Simulation summary

r2SCAN run on CsHSeO₄ (P2₁/c) finished: magnitude of the H quadrupole coupling constant = 0.166 MHz, highest zero-field quadrupole resonance frequency of the H nuclei = 0.131 MHz, Vzz at the Se nucleus = 10.7 ×10²¹ V/m², Se quadrupolar asymmetry parameter ηQ = 0.33
r2SCAN run on LaCo6Si6 (P6/mmm) finished: magnitude of the Co quadrupole coupling constant = 14.9 MHz, highest zero-field quadrupole resonance frequency of the Co nuclei = 3.17 MHz
r2SCAN+rVV10 run on Ag₂SrBaAs₂ (P-3m1) finished: magnitude of the Sr quadrupole coupling constant = 1.48 MHz, highest zero-field quadrupole resonance frequency of the Sr nuclei = 0.246 MHz, Vzz at the Ag nucleus = 19.6 ×10²¹ V/m², Ag quadrupolar asymmetry parameter ηQ = 0.00, Vzz at the As nucleus = -9.74 ×10²¹ V/m², As quadrupolar asymmetry parameter ηQ = 0.00
r2SCAN+U run on CeLaO₂Cl₂ (P4mm) finished: magnitude of the O quadrupole coupling constant = 0.266 MHz, highest zero-field quadrupole resonance frequency of the O nuclei = 0.076 MHz
r2SCAN run on MoO3 (R3c) finished: magnitude of the O quadrupole coupling constant = 2.01 MHz, highest zero-field quadrupole resonance frequency of the O nuclei = 0.566 MHz
r2SCAN run on Ti3NiBi (P21/m) finished: magnitude of the Bi quadrupole coupling constant = 169 MHz, highest zero-field quadrupole resonance frequency of the Bi nuclei = 27.7 MHz
r2SCAN run on MoCa₂BaO₆ (R-3) finished: magnitude of the Ca quadrupole coupling constant = 3.74 MHz, highest zero-field quadrupole resonance frequency of the Ca nuclei = 0.801 MHz, Vzz at the Mo nucleus = 3.49 ×10²¹ V/m², Mo quadrupolar asymmetry parameter ηQ = 0.00, magnitude of the Mo quadrupole coupling constant = 1.86 MHz, highest zero-field quadrupole resonance frequency of the Mo nuclei = 0.557 MHz
r2SCAN run on GaPd₄Sr₂Ge₃ (P-4m2) finished: magnitude of the Ga quadrupole coupling constant = 14.5 MHz, highest zero-field quadrupole resonance frequency of the Ga nuclei = 7.23 MHz
r2SCAN run on Al₃GaZn (P2₁/m) finished: magnitude of the Ga quadrupole coupling constant = 8.49 MHz, highest zero-field quadrupole resonance frequency of the Ga nuclei = 4.25 MHz
r2SCAN run on AuCuPd₂Mg₄ (R-3m) finished: magnitude of the Cu quadrupole coupling constant = 1.06 MHz, highest zero-field quadrupole resonance frequency of the Cu nuclei = 0.529 MHz
r2SCAN+rVV10 run on Tl2ZrI2Br4 (C2/m) finished: magnitude of the Br quadrupole coupling constant = 63.5 MHz, highest zero-field quadrupole resonance frequency of the Br nuclei = 32.2 MHz
r2SCAN+U run on Ba2SrCo2O6 (R-3m) finished: magnitude of the Sr quadrupole coupling constant = 90.1 MHz, highest zero-field quadrupole resonance frequency of the Sr nuclei = 15.0 MHz, Vzz at the Co nucleus = 10.4 ×10²¹ V/m², Co quadrupolar asymmetry parameter ηQ = 0.01, magnitude of the Co quadrupole coupling constant = 105 MHz, highest zero-field quadrupole resonance frequency of the Co nuclei = 22.6 MHz
r2SCAN run on In₃Pt₂PdSc₃ (P-62m) finished: magnitude of the Pd quadrupole coupling constant = 80.3 MHz, highest zero-field quadrupole resonance frequency of the Pd nuclei = 24.1 MHz, Vzz at the In nucleus = 8.40 ×10²¹ V/m², In quadrupolar asymmetry parameter ηQ = 0.52, magnitude of the In quadrupole coupling constant = 157 MHz, highest zero-field quadrupole resonance frequency of the In nuclei = 25.6 MHz
r2SCAN+rVV10 run on MgBaS₂ (P4/nmm) finished: magnitude of the Mg quadrupole coupling constant = 0.142 MHz, highest zero-field quadrupole resonance frequency of the Mg nuclei = 0.042 MHz
r2SCAN run on K3B6O10Br (R3m) finished: magnitude of the Br quadrupole coupling constant = 19.3 MHz, highest zero-field quadrupole resonance frequency of the Br nuclei = 9.64 MHz
r2SCAN run on Ga₂CoGd (Cmmm) finished: magnitude of the Co quadrupole coupling constant = 53.4 MHz, highest zero-field quadrupole resonance frequency of the Co nuclei = 11.3 MHz